DFT results

Q: What does DFT (r2SCAN) give for LaRhAsN in P4/nmm?
A: The spontaneous magnetization is 0.014 T and the spin polarisation at the Fermi level is 26 %.

Q: What does DFT (r2SCAN) give for V3Fe3Al2 in R3m?
A: The spontaneous magnetization is 0.36 T and the spin polarisation at the Fermi level is -21 %.

Q: What does DFT (r2SCAN) give for Sc₂VInC in P4/mmm?
A: The spontaneous magnetization is 0.25 T and the spin polarisation at the Fermi level is 20 %.

Q: What does DFT (r2SCAN) give for Fe₄Ge in I4/m?
A: The spontaneous magnetization is 1.97 T and the spin polarisation at the Fermi level is -34 %.